| formula | space group | system | method | remark | result |
|---|---|---|---|---|---|
| MgGaF<sub>5</sub> | C222<sub>1</sub> | substitutional S on the F site (S<sub>F</sub>), site 4a at 0.66 0 0 | r2SCAN with HSE06 band edges | further charges may be stable | N<sub>unpaired</sub> (q = +3) 0.00; N<sub>unpaired</sub> (q = +2) 1; N<sub>unpaired</sub> (q = +1) 0.00; N<sub>unpaired</sub> (q = 0) 1; N<sub>unpaired</sub> (q = -1) 0.00 |
| hexagonal Ga<sub>2</sub>S<sub>3</sub> | - | substitutional O on the S site (O<sub>S</sub>), site 6a at 0.01 0.67 0.71 | r2SCAN with HSE06 band edges | - | N<sub>unpaired</sub> (q = +1) 1; N<sub>unpaired</sub> (q = 0) 0.00 |
| NaP<sub>15</sub> | P-1 | P vacancy defect (Vac<sub>P</sub>), site 2i at 0.11 0.91 0.35 | r2SCAN+rVV10 with HSE06 band edges | further charges may be stable | N<sub>unpaired</sub> (q = +1) 0.00; N<sub>unpaired</sub> (q = 0) 1; N<sub>unpaired</sub> (q = -1) 0.00 |
| AlSb | - | Sb antisite on the Al site (Sb<sub>Al</sub>) | r2SCAN+rVV10 with HSE06 band edges | - | N<sub>unpaired</sub> (q = +2) 0.00; N<sub>unpaired</sub> (q = +1) 1; N<sub>unpaired</sub> (q = 0) 0.00; N<sub>unpaired</sub> (q = -1) 1 |
| Mg5ZnO6 | C2/m | Li on Zn's site | r2SCAN with HSE06 band edges | further charges may be stable | N<sub>unpaired</sub> (q = 0) 1; N<sub>unpaired</sub> (q = -1) 0.00 |
| diamond cubic Si | Fd-3m | Al on Si's site | r2SCAN with HSE06 band edges | - | N<sub>unpaired</sub> (q = 0) 1; N<sub>unpaired</sub> (q = -1) 0.00 |
| BaCaMgSbP | Cmc2<sub>1</sub> | substitutional O on the P site (O<sub>P</sub>) | r2SCAN+rVV10 with HSE06 band edges | - | N<sub>unpaired</sub> (q = +1) 0.00; N<sub>unpaired</sub> (q = 0) 1 |
| cuspidine-type Pr<sub>4</sub>Ga<sub>2</sub>O<sub>9</sub> | - | substitutional Mg on the Ga site (Mg<sub>Ga</sub>), site 4e at 0.15 0.19 0.62 | r2SCAN with HSE06 band edges | further charges may be stable | N<sub>unpaired</sub> (q = +2) 1; N<sub>unpaired</sub> (q = 0) 1; N<sub>unpaired</sub> (q = -1) 0.00 |